Formula	Space group	Theory	Remark	Formation energy [eV/atom]
CsYbSe<sub>2</sub>	P6<sub>3</sub>/mmc	PET-OMat-S (machine-learned potential)	-	-1.71
Mn3Fe2Co3	Pmm2	DFT-PBEsol	doubtful	-0.03